Calculated properties

At the r2SCAN with semicore states level, an O atom (bonded to 4 In at 2.09 to 2.42 Å) in amorphous oxide with a metal composition of In:Ga:Zn = 3:2:1 (defect-free, melt-quenched sample 4) (remark: such values missed their lab check; a learned potential made the glass) shows an oxygen-17 quadrupolar coupling C_Q of 3.14 MHz. According to rev-vdW-DF2, CO₂* → CO* + O* on Rh(211) precovered with 7.5 O/nm² (surface cell area 1.07 nm²) (remark: not checked against measurements) has a ΔE of reaction with adsorbates at infinite separation of 0.50 eV.